Simulation summary

Q: What does DFT (PBEsol) give for orthorhombic Pb<sub>4</sub>S<sub>3</sub>Te (space group Cmmm)?
A: The ω<sub>max</sub>(Γ) of the simulation cell is 201.6 cm⁻¹.

Task: estimate the r2SCAN meta-GGA result for orthorhombic V₂CuLiMg₂O₈ (space group No. 38).
Answer: ω<sub>max</sub>(Γ) of the simulation cell 891.4 cm⁻¹ and energy relative to the composition-weighted average of MgCuVO<sub>4</sub> and MgLiVO<sub>4</sub> in their Cmcm forms 0.571 meV atom⁻¹

Q: What does PET-OMat-S (machine-learned potential) give for orthorhombic Mg<sub>2</sub>LaHg<sub>2</sub> (space group Fmmm)?
A: The ω<sub>max</sub>(Γ) of the simulation cell is 261.5 cm⁻¹.

Q: What does DFT (PBEsol) give for monoclinic CdHg<sub>3</sub>ZnSTe<sub>4</sub> (space group Cm)?
A: The ω<sub>max</sub>(Γ) of the simulation cell is 282.0 cm⁻¹ and the energy relative to the composition-weighted average of Cd<sub>4</sub>ZnSTe<sub>4</sub> and Hg<sub>4</sub>ZnSTe<sub>4</sub> in their Cm forms is -8.968 meV atom⁻¹.